formula & case & theory & remark & result \\
\hline
diamond cubic silicon & complex formed by a gold substitutional and interstitial fluorine, charge +1, Cs but nearly C3v symmetry, local vibrational mode: the only one found about its light atoms, mainly a stretch of Si-F & PBEsol at r2SCAN's lattice & further local modes may be missing & harmonic wavenumber for a supercell of 64 lattice sites with single-k-point sampling 768 cm^-1 \\
amorphous SiO2 with 4.1 OH/nm² & band of the Si-O stretch of OH bonded to Si (mixed with the motion of the slab's own bonds; the higher in wavenumber of 2 such; one mode per cell) at the reacting site before the step O-H* + SiCl4 → O-SiCl3* + HCl, 1.5 nm² supercell & r2SCAN+rVV10 & such values missed their lab check in r2SCAN+rVV10; one small patch, and a learned potential made the glass & harmonic wavenumber 964 cm^-1; harmonic frequency with H replaced by D 944 cm^-1 \\